Simulation summary

S-covered Al(111) at a coverage of 1.2 S atoms/nm², starting from the clean surface, reaction S(g) → S(surface), 0.83 nm² cell; r²SCAN+rVV10 (remark: this method missed its lab check); mean energy of reaction for building up this coverage from zero -5.18 eV
amorphous Si3N4 with 4.3 NH2 and 4.3 NH per nm², reaction N-H* + Ru(EtCp)(NC4H4) → N-Ru(NC4H4)* + EtCpH (Ru(EtCp)(NC4H4) = (ethylcyclopentadienyl)(pyrrolyl)ruthenium), 1.16 nm² cell; rev-vdW-DF2//r²SCAN+rVV10 (remark: r2SCAN+rVV10 missed its lab check on barriers; its edge-sharing tetrahedra may be unusually reactive; one patch of a glass that a learned potential made; the slab has a lower form); transition-state energy relative to the adsorbed state 1.92 eV; apparent activation energy relative to the separated reactants 1.06 eV
gaseous SbF2Br⁻, doublet, anion of: bromodifluoroantimony; ωB97X-D3(BJ); shortest center-to-ligand Sb-F distance 1.933 Å; largest Sb–F separation between centre and ligand 2.025 Å; Sb–Br interatomic distance 2.806 Å; smallest ∠(Br–Sb–F) 87 deg; largest ∠Br–Sb–F 173 deg; bond angle ∠(F–Sb–F) 87 deg
Ru(0001) (clean surface), surface Ru atom (bonded to H and 9 Ru; level with the adsorbate-free surface's top heavy atom; one of 2 alike) beside reacted MeSH (split into CH3S (on Ru) and H (on Ru)), coverage 0.99 per nm²; PBEsol ΔSCF on r²SCAN+rVV10 geometries (remark: its lab check passed, but had no case like this; other products may be lower); Fermi-referenced Ru 3d5/2 XPS binding energy calibrated to a single measured peak 279.69 eV; ΔBE(Ru 3d5/2) vs. the substrate peak -0.30 eV
SiFI₂* dissociation to SiFI* + I* on Si-terminated IrSi(011) (cell axes ordered b < a < c); rev-vdW-DF2 (remark: this method missed its lab check; the saddle has no imaginary mode on a rigid slab); intrinsic activation energy of the surface step, from the adsorbed reactant 0.10 eV
Cl_i in a-InGaZnO₄, at a site where it rests at charge -1 as a chloride ion, with Cl bonded to In at 2.58 Å, Fermi level at the conduction band minimum, against ½Cl2; r²SCAN (remark: a learned potential made the glass; not checked against measurements; one site in one model); formation energy of the defect in the -1 charge state -1.48 eV
surface reaction CCHCHCC_ads → CCHCHC_ads + C_ads over Rh(211); rev-vdW-DF2; C–C distance at the transition state (breaking bond) 2.03 Å; ν‡ (magnitude of the imaginary frequency, fixed slab) 507 cm-1; net adsorbate charge at the transition state from Bader analysis -0.97 e; ZPVE correction to the forward barrier height -0.06 eV
Hf(NEt2)4 adsorbed on bare W(110), coverage 0.67 per nm², intact; r²SCAN+rVV10; shortest bond from adsorbate N to surface W 2.28 Å; shortest bond from adsorbate H to surface W 2.09 Å; largest Δr(Hf–N) upon adsorption 0.152 Å; largest Δr(C–H) upon adsorption 0.043 Å; largest Δr(C–N) upon adsorption 0.043 Å
freestanding Hf₀.₅Zr₀.₅O₂ membrane with (001) faces and 2 cation layers, derived from the polar oIII polymorph (Pca2_1), polar axis c, Hf and Zr in alternate planes, with 2 H2O taken up on each face per 26 Å² cell; one-shot HSE06 on r²SCAN+rVV10 orbitals and geometries (remark: this method missed its lab check; it may have no barrier to the lower form; sensitive to the arrangement of H; only metastable; the k-mesh can miss a band edge); bulk-based ionization potential (IP) of the positive polar face 6.35 eV; ionization energy (IE) from the bulk VBM at the face with negative polarization charge 6.68 eV
reaction H₂SO₄ + Sn(OH)₃(OSn(OH)₃) → Sn(OH)₃(OS(O)₂(OH)) + Sn(OH)₄ in aqueous solution, undissociated molecules at 1 mol/L in pure water, no explicit solvent; PBE0-D3(BJ)/SMD//B3LYP-D4 (remark: checked against only a few measurements); ΔG of reaction (25 °C) -23.7 kJ mol⁻¹
MgGa2 (space group Pbam), r2SCAN structure, axes c < a < b; LAK + Boltzmann transport with a constant mean free path (remark: the same calculation in r2SCAN missed its lab check; so anisotropic that a polycrystal's value can lie far from the mean); Hall carrier density at 295 K from the absolute value of the average Hall coefficient 2.37 ×10²² cm⁻³; μH(295 K) per nm of mean free path 1.47 cm² V⁻¹ s⁻¹
Sr₅Ti₄O₁₃ (Ruddlesden-Popper), stress-free, space group Ccc2; PBEsol (remark: not checked against measurements); lowest zone-centre optical mode frequency (44-atom cell, LO–TO splitting neglected) 27 cm-1; maximum optical phonon frequency at Γ (44-atom cell, LO–TO splitting neglected) 817 cm-1
am-Ta₂O₅ with a surface OH concentration of 4.7 per nm², surface O atom (bonded to H and Ta, and to Ti of the adsorbate; 1.0 Å below the adsorbate-free surface's top heavy atom) beside the adsorbed product of the step O-H* + Ti(NMe2)4 → O-Ti(NMe2)3* + HNMe2, coverage 0.79 per nm²; r²SCAN ΔSCF on r²SCAN+rVV10 geometries (remark: its lab check passed, but had no case like this; one small patch, and a learned potential made the glass; the surface is metastable, as it has a lower form; the product may have lower forms); O 1s XPS peak position on a binding-energy scale zeroed at the adsorbate-free surface's vacuum level and calibrated with one measured line 536.09 eV; ΔBE(O 1s) vs. the substrate peak 0.86 eV; O 1s initial-state shift vs. the substrate line 0.01 eV; final-state contribution to the O 1s core-level shift relative to the substrate peak 0.85 eV
amorphous phase of In-Ga-Zn-O with 1:1:2 cation stoichiometry, Zn atom (bonded to 4 O; 3.46 Å from the defect) at an O vacancy (charge +2; the missing O was bonded to 2 Ga and 1 Zn; nearest metals Ga at 2.1 Å, Zn at 2.4 Å, Zn at 3.1 Å, Ga at 3.2 Å and Zn at 3.5 Å); r²SCAN (remark: such values missed their lab check; a learned potential made the glass); zinc-67 quadrupolar coupling C_Q 21.0 MHz; EFG asymmetry parameter η 0.42
gas-phase reaction ReCp(CO)2(py) → ReCp(CO)2 + pyridine, py: pyridine; a collision-limit estimate on PBE0-D3(BJ) (remark: not checked against measurements); log10 of an upper bound on the high-pressure rate constant in s⁻¹ at 200 °C -2.1; log10 of an upper bound on the high-pressure rate constant in s⁻¹ at 300 °C 1.5; log10 of an upper bound on the high-pressure rate constant in s⁻¹ at 400 °C 4.1
wurtzite GaN alloyed with In at 41.7% of the cation sites, stress-free, one quasi-random Ga28In20N48 cell, lowest unconstrained path found for polarization reversal in 48 formula units; r²SCAN (remark: not checked against measurements); transition-state energy for polarization switching, relative to the initial polar state 102.4 meV per formula unit